Formula	Space group	System	Theory	Remark	Result
CoNi5	P-6m2, hexagonal	(11-20) facet, 7.3 Å thick layer	HSE06 hybrid DFT	doubtful: the run may have ended in a false, metastable or unconverged electronic or spin state	density of states within about 0.2 eV of the Fermi level 0.191 states/eV per atom; spin polarisation near the Fermi level 17.51 %; largest spin moment on one atom 2.267 μB
Hf5NbRu6	Immm, orthorhombic	-	GGA-PBEsol	-	density of states within about 0.4 eV of the Fermi level 0.510 states/eV per atom; shear modulus (Hill average) 95.52 GPa; Young's modulus (Hill average) 250.3 GPa; Poisson's ratio (Hill average) 0.310; longitudinal speed of sound in a polycrystal 5.070 km/s; transverse speed of sound in a polycrystal 2.661 km/s
Ti2AgAl3	R-3m, rhombohedral	-	PBEsol+SOC	-	density of states within about 0.4 eV of the Fermi level 0.888 states/eV per atom; largest spin moment on one atom 0.183 μB; largest orbital moment on one atom, in size 0.003 μB
HfCoSi	P4/nmm, tetragonal	neutral antisite Si on the Co sublattice, supercell size: 24 atoms, reference: pure elements	r2SCAN+rVV10	-	formation energy 0.76 eV
BaMgPdAl	R3m, rhombohedral	-	r2SCAN+SOC	-	formation energy -0.44 eV/atom
Sc3InGaN5	Imm2, orthorhombic	(010) facet, 4.5 Å thick layer	HISS	-	theoretical band gap 2.83 eV
Sc5Rh4Sn	P4/mmm, tetragonal	(110) facet, 8.9 Å thick layer	HSE06 hybrid DFT	-	work function 3.88 eV
Sn2Si5CGe6	P1	neutral Si interstitial, 28-atom cell, from the pure elements	MACE-MPA-0 (machine-learned potential)	-	formation energy 0.12 eV
Sr2CdSb2	Cmc21	(100) surface, 7.1 Å film	HSE06 hybrid DFT	-	mean distance to the nearest neighbour 3.003 Å; distance between the film's outermost nuclei 5.363 Å; shortest distance between two atoms 2.794 Å
HT-TiPtGe	-	(001) facet, 11.2 Å thick layer	HSE06 hybrid DFT	-	density of states within about 0.2 eV of the Fermi level 0.311 states/eV per atom
Pt3PdCoNiSi6	Pm, monoclinic	-	r2SCAN meta-GGA	-	volume 13.4 Å³/atom
Cr2Se2ClI	Pmm2, orthorhombic	S-for-I substitution, sublattice concentration 1/4	rVV10	-	substitution energy 0.59 eV
AgAl4	I4/m	Pb substituting for Al (site 1 of 2), 1 in 32	optB88-vdW	-	density of states within about 0.4 eV of the Fermi level 0.375 states/eV per atom
BaCuAlSi2	I-4m2	(100) surface, 6.5 Å film	optB86b-vdW	-	theoretical band gap 0.00 eV
Zr5Fe4Co	P4/mmm, tetragonal	(110) facet, 6.6 Å thick layer	HSE06 hybrid DFT	-	theoretical band gap 0.00 eV
BaMnF4	Cmc21	(010) surface, 7.5 Å film	GGA-PBEsol	not the ground state	ionization energy 4.08 eV